1. amorphous SiO2 with 4.1 OH/nm², reaction O-H* + HfCp2Cl2 → O-Hf(C5H5)2Cl* + HCl (HfCp2Cl2 = dichlorobis(cyclopentadienyl)hafnium) at a full inhibitor layer of bis(dimethylamino)dimethylsilane (bound by SiMe2(NMe2)2 + H* → SiC4H12N* + C2H7N; 2.1 per nm²), less one molecule per cell,, lateral cell area: 1.45 nm²: ωB97M-V//r2SCAN+rVV10 (remark: not checked against measurements; one patch of a glass that a learned potential made; the reference layer relaxed to a lower form; the slab has a lower form) saddle-point energy relative to the isolated reactants 0.17 eV, activation barrier from the adsorbed state 1.15 eV, shift of the transition-state energy by the inhibitor, inhibited less uninhibited surface, each at its best site 0.61 eV, E(adsorbed products) − E(separated reactants) -0.31 eV, ΔE, separated reactants → separated products -0.13 eV
2. amorphous Si3N4 with surface densities of 4.3 NH2 and 4.3 NH per nm², reaction N-H* + Ru(EtCp)2 → N-Ru(EtCp)* + EtCpH (Ru(EtCp)2 = bis(ethylcyclopentadienyl)ruthenium) at a full inhibitor layer of 1,2,4-triazole (bound by triazole + NH2* → C2H2N3* + NH3; 3.4 per nm²), lateral cell area: 1.16 nm²: optB88-vdW//r2SCAN+rVV10 (remark: not checked against measurements; its edge-sharing tetrahedra may be unusually reactive; one patch of a glass that a learned potential made; the slab has a lower form) saddle-point energy relative to the isolated reactants 2.07 eV, activation barrier from the adsorbed state 3.16 eV, shift of the transition-state energy by the inhibitor, inhibited less uninhibited surface, each at its best site 0.77 eV, E(adsorbed products) − E(separated reactants) 0.83 eV, ΔE, separated reactants → separated products 1.81 eV
3. amorphous RuO2 film on Ru(0001) bearing 3.8 OH/nm² (model of the native oxide on Ru), reaction O-H* + WF6 → O-WF5* + HF, lateral cell area: 1.57 nm²: optB88-vdW//r2SCAN+rVV10 (remark: r2SCAN+rVV10 missed its lab check on barriers; a lower path may exist; its electronic state is in doubt; one patch of a glass that a learned potential made) saddle-point energy relative to the isolated reactants -0.18 eV
4. amorphous TiO2 with 4.1 OH/nm², reaction O-[C5H13O2Si]* + MoO2Cl2 → O-MoOCl2(O[C5H13O2Si])* at a full inhibitor layer of trimethoxy(propyl)silane (bound by Si(nPr)(OMe)3 + H* → SiC5H13O2* + CH4O; 2.0 per nm²), less one molecule per cell,, lateral cell area: 1.46 nm²: HSE06-D3(BJ)//r2SCAN+rVV10 (remark: not checked against measurements; from a constrained structure, not a true saddle; one patch of a glass that a learned potential made) saddle-point energy relative to the isolated reactants -0.28 eV, activation barrier from the adsorbed state 1.19 eV
5. bare Ru(0001) slab, reaction RuCpEt(CO)2 → C9H9O2Ru* + H* (by C-H scission; RuCpEt(CO)2 = dicarbonyl(cyclopentadienyl)(ethyl)ruthenium) at a full inhibitor layer of acetic acid (bound by AcOH → C2H3O2* + ½ H2; 7.6 per nm²), lateral cell area: 1.57 nm²: r2SCAN+rVV10 (remark: not checked against measurements; from a constrained structure, not a true saddle; the inhibitors move aside, over an unknown barrier) saddle-point energy relative to the isolated reactants 3.15 eV, activation barrier from the adsorbed state 3.64 eV, shift of the transition-state energy by the inhibitor, inhibited less uninhibited surface, each at its best site 6.19 eV
6. bare Cu(111) slab, reaction [C6H4N3]* + Hf(NMe2)4 → NMe2* + [C6H4N3]Hf(NMe2)3* (Hf(NMe2)4 = tetrakis(dimethylamido)hafnium) at a full inhibitor layer of benzotriazole (bound by benzotriazole → C6H4N3* + ½ H2; 4.7 per nm²), less one molecule per cell,, lateral cell area: 1.48 nm²: r2SCAN+rVV10 (remark: not checked against measurements; an unconfirmed saddle) saddle-point energy relative to the isolated reactants 1.55 eV, activation barrier from the adsorbed state 2.21 eV
7. Ge(100)-(2×1), with one Cl on each dimer atom, etch step (*Ge)2GeCl2 + Cl(g) → (*Ge)GeCl3 + *Ge• (Cl• breaking the Ge-Ge back bond; once the site has reacted with 1 Cl2), 1.28 nm² cell: HSE06-D3(BJ)//r2SCAN+rVV10 with a ωB97M-V cluster correction (remark: r2SCAN+rVV10 missed its lab check on barriers; includes the strain of a crowded layer; semilocal DFT tends to lower or remove radicals' barriers; the path was followed in a higher electronic state; without the halogen atom's spin-orbit coupling) ΔE_TS (relative to the separated reactants) -0.02 eV
8. hydrogenated amorphous silicon carbide (SiC:H) with 42% H (modelled as Si40C44H60), reaction Si-CH3 + H2O → Si-OH + CH4 of one molecule with one Si-CH3 bond, at one 1.88 Å bond picked for a low transition state, with the attacked Si bonded to 2 C and 2 Si, and the leaving C to 3 H and 1 Si at angles of 108°, 109° and 114° to the bond: PBE0-D3(BJ) on r2SCAN+rVV10 geometries (remark: barely checked against measurements; the glass is a bond-switching model; probably about 0.2 eV too low, to judge by coupled cluster on molecules) barrier height ΔE‡ relative to the infinitely separated molecule and glass 1.71 eV, activation energy relative to the molecule's lowest-energy state next to the bond 1.89 eV
9. bare W(110), reaction [S]* + HfCp2Me2 → Me* + [S]Hf(C5H5)2Me* (HfCp2Me2 = bis(cyclopentadienyl)dimethylhafnium) at a full inhibitor layer of butanethiol (bound by BuSH → C4H9* + S* + ½ H2; 2.7 per nm²), 1.48 nm² cell: rev-vdW-DF2//r2SCAN+rVV10 (remark: not checked against measurements; from a constrained structure, not a true saddle) saddle-point energy relative to the isolated reactants 0.91 eV, activation barrier from the adsorbed state 1.60 eV
10. bare TiN(100), reaction Mo(PhEt)2 → C16H19Mo* + H* (by C-H scission, on the surface's metal atoms; Mo(PhEt)2 = bis(ethylbenzene)molybdenum) at a full inhibitor layer of butanethiol (bound by BuSH → C4H9S* + ½ H2; 5.6 per nm²), 1.78 nm² cell: r2SCAN+rVV10 (remark: not checked against measurements; a structure isn't fully relaxed; from a constrained structure, not a true saddle; the inhibitors move aside, over an unknown barrier; the reference layer relaxed to a lower form) saddle-point energy relative to the isolated reactants 4.01 eV, shift of the transition-state energy by the inhibitor, inhibited less uninhibited surface, each at its best site 4.07 eV
11. bare Mo(110) slab, reaction MoO2Cl2 → MoOCl2* + O* at a full inhibitor layer of pyrrole (bound by pyrrole → C4H4N* + ½ H2; 4.6 per nm²), lateral cell area: 1.54 nm²: optB88-vdW//r2SCAN+rVV10 (remark: not checked against measurements; from a constrained structure, not a true saddle; the inhibitors move aside, over an unknown barrier; the top may be a constrained point on the way into the layer) saddle-point energy relative to the isolated reactants -0.42 eV, shift of the transition-state energy by the inhibitor, inhibited less uninhibited surface, each at its best site 4.21 eV
12. amorphous Al2O3 with 7.2 OH/nm², reaction MoCl5 → MoCl4* + Cl* at a full inhibitor layer of butyl(dimethylamino)dimethylsilane (bound by SiMe2(nBu)(NMe2) + H* → SiC6H15* + C2H7N; 2.7 per nm²), less one molecule per cell,, lateral cell area: 1.11 nm²: optB88-vdW//r2SCAN+rVV10 (remark: not checked against measurements; an unconfirmed saddle; one patch of a glass that a learned potential made; the reference layer relaxed to a lower form; the slab has a lower form) saddle-point energy relative to the isolated reactants -0.20 eV, activation barrier from the adsorbed state 1.08 eV, shift of the transition-state energy by the inhibitor, inhibited less uninhibited surface, each at its best site 1.38 eV
13. amorphous HfO2 with 6.7 OH/nm², reaction MoCl5 → MoCl4* + Cl* at a full inhibitor layer of 3-hexyne (bound by hexyne + H* → C6H11*; 2.5 per nm²), lateral cell area: 1.19 nm²: r2SCAN+rVV10 (remark: not checked against measurements; an unconfirmed saddle; includes a rearrangement of the surface; one patch of a glass that a learned potential made) saddle-point energy relative to the isolated reactants -0.23 eV, shift of the transition-state energy by the inhibitor, inhibited less uninhibited surface, each at its best site 2.35 eV
14. silicon-rich hydrogenated amorphous silicon nitride (SiN:H) with 13% H (modelled as Si52N56H16), reaction Si-N + NH3 → Si-NH2 + H-N of one molecule with one Si-N bond, at one 1.83 Å bond picked for a low product, with the attacked Si bonded to 3 N and 1 Si, and the leaving N to 3 Si at angles of 114° and 125° to the bond: PBE0-D3(BJ) on r2SCAN+rVV10 geometries (remark: barely checked against measurements; the glass is a bond-switching model; probably about 0.2 eV too low, to judge by coupled cluster on molecules) barrier height ΔE‡ relative to the infinitely separated molecule and glass 0.44 eV, activation energy relative to the molecule's lowest-energy state next to the bond 1.16 eV
15. porous OSG (SiCOH) with CH3/Si = 2/3 (Si27C18O45H54 cell), reaction Si-CH3 + HF → Si-F + CH4 of one molecule with one Si-CH3 bond, 3-bond average, typical sites: r2SCAN on r2SCAN+rVV10 geometries (remark: barely checked against measurements; the glass is a bond-switching model; probably about 0.2 eV too low, to judge by coupled cluster on molecules) barrier height ΔE‡ relative to the infinitely separated molecule and glass 1.51 eV, activation energy relative to the molecule's lowest-energy state next to the bond 1.83 eV
16. phosphosilicate glass with one P to eight Si (modelled as Si32P4O74), reaction Si-O + HBr → Si-Br + H-O of one molecule with one Si-O bond, at one 1.61 Å bond picked as typical, with the attacked Si bonded to 4 O, and the leaving O to 2 Si at an angle of 158° to the bond: PBE0-D3(BJ) on r2SCAN+rVV10 geometries (remark: barely checked against measurements; the glass is a bond-switching model; probably about 0.2 eV too low, to judge by coupled cluster on molecules) barrier height ΔE‡ relative to the infinitely separated molecule and glass 1.93 eV, activation energy relative to the molecule's lowest-energy state next to the bond 2.12 eV
17. hydroxylated m-ZrO2(-111) slab carrying 4.5 bridging OH per nm², reaction O-[C5H13O2Si]* + MoO2Cl2 → O-MoOCl2(O[C5H13O2Si])* at a full inhibitor layer of trimethoxy(propyl)silane (bound by Si(nPr)(OMe)3 + H* → SiC5H13O2* + CH4O; 2.3 per nm²), lateral cell area: 1.33 nm²: ωB97M-V//r2SCAN+rVV10 (remark: not checked against measurements; from a constrained structure, not a true saddle; the true top may be higher) saddle-point energy relative to the isolated reactants 0.30 eV, activation barrier from the adsorbed state 0.72 eV
18. wurtzite CoO(0001) with 5.7 bridging OH per nm² (a model of native cobalt oxide), reaction HfCl4 → HfCl3* + Cl*, lateral cell area: 1.40 nm²: r2SCAN+rVV10 (remark: this method missed its lab check on barriers) saddle-point energy relative to the isolated reactants -2.76 eV
19. vitreous Zr2Al2O7, reaction Al-O + H2O → Al-OH + H-O of one molecule with one Al-O bond, 3-bond average, typical sites: r2SCAN+rVV10 (remark: barely checked against measurements; a learned potential made the glass; probably about 0.2 eV too low, to judge by coupled cluster on molecules; the search is unsure in glasses with a metal; many such bonds gave no path; at some sites the attacked bond doesn't fully break; at some sites a higher saddle may lie on the way) barrier height ΔE‡ relative to the infinitely separated molecule and glass 1.27 eV
20. vitreous Zn2SiO4, reaction Si-O + HF → Si-F + H-O of one molecule with one Si-O bond, lowest-lying among such bonds considered: r2SCAN on r2SCAN+rVV10 geometries (remark: barely checked against measurements; a learned potential made the glass; probably about 0.2 eV too low, to judge by coupled cluster on molecules; the search is unsure in glasses with a metal; the molecule may have easier ways to react; a higher saddle may lie on the way) barrier height ΔE‡ relative to the infinitely separated molecule and glass -0.42 eV
21. amorphous InGaZnO4 with 6.9 OH per nm², reaction O-[C3H9Si]* + MoO2Cl2 → O-MoO2Cl* + [C3H9Si]Cl at a full inhibitor layer of (dimethylamino)trimethylsilane (bound by SiMe3(NMe2) + H* → SiC3H9* + C2H7N; 3.4 per nm²), 1.16 nm² cell: optB88-vdW//r2SCAN+rVV10 (remark: not checked against measurements; one patch of a glass that a learned potential made; the slab has a lower form) saddle-point energy relative to the isolated reactants 1.72 eV, activation barrier from the adsorbed state 2.13 eV, E(adsorbed products) − E(separated reactants) 1.38 eV, ΔE, separated reactants → separated products -0.44 eV
22. Si36O75H6 model of amorphous SiO2 with a 1:6 OH-to-Si ratio, reaction Si-O + NH3 → Si-NH2 + H-O of one molecule with one Si-O bond, a single typical 1.61 Å bond between the attacked Si (bound to 4 O) and the leaving O (bound to 2 Si, bond angle 156°): rev-vdW-DF2 on r2SCAN+rVV10 geometries (remark: barely checked against measurements; the glass is a bond-switching model; probably about 0.2 eV too low, to judge by coupled cluster on molecules) barrier height ΔE‡ relative to the infinitely separated molecule and glass 1.40 eV, activation energy relative to the molecule's lowest-energy state next to the bond 1.66 eV
23. fluorosilicate glass (SiOF) with 7 atomic percent fluorine (model composition Si36F8O68), reaction Si-O + H2 → Si-H + H-O of one molecule with one Si-O bond, for a single 1.62 Å bond selected for its low transition-state energy, attacked Si coordinated by 1 F and 3 O, leaving O by 2 Si, Si–O–Si angle 122°: r2SCAN on r2SCAN+rVV10 geometries (remark: barely checked against measurements; the glass is a bond-switching model; probably about 0.2 eV too low, to judge by coupled cluster on molecules) barrier height ΔE‡ relative to the infinitely separated molecule and glass 2.35 eV, activation energy relative to the molecule's lowest-energy state next to the bond 2.33 eV